{"formula": "Hf2ZrTiWN5", "sg": "Imm2", "xc": "r²SCAN", "W–neighbour distance averaged over the 6 closest atoms [Å]": 2.209}